Simulation summary

Ca₂HfZrSb₂ (P4̄m2) | r2SCAN+rVV10 | density: 6.28 g/cm³ | energy above competing phases: 54 meV/atom | cohesive energy: 4.65 eV/atom | states at Fermi level: 0.28 per eV per atom